HSE06 hybrid DFT gives ordered Zr0.25Ti0.75O2 (Pm) a volume of 12 Å³ per atom.
AM05 gives neutral antisite Sb on the In sublattice (site 5 of 5) in ordered In0.625Al0.375As0.75Sb0.25 (P1) (32-atom supercell, elemental reference states) (remark: doubtful: it includes the strain energy of another functional's geometry) a formation energy of 1.7 eV.
DFT (PBEsol) gives the RhTeS2(11-20) surface (R-3m) (film thickness 10.6 Å) a surface energy of 0.8 J/m².
HSE06 hybrid DFT predicts that tetragonal spinel nickel rhodite has a largest spin moment on one atom of 1.710 μB.
DFT (PBEsol) gives a neutral Ga monovacancy (site 1 of 2) in Mg3Ga2GeO8 (Cm) (28 atoms per supercell) a net spin moment of the cell of 3 μB and a largest spin moment on one atom of 0.557 μB.
r2SCAN meta-GGA predicts that Pb substituting for Sn in SrIr2GaSn (Cmme) (1 in 6) has a density of states within about 0.4 eV of the Fermi level of 0.414 states/eV per atom.
GAM predicts that the Mg4Pt3(0001) surface (R-3m) (film thickness 14.1 Å) has a work function of 3.3 eV.
mBEEF gives the YFeAl4(001) surface (Pmma) (film thickness 6.7 Å) a density of states within about 0.2 eV of the Fermi level of 0.745 states/eV per atom.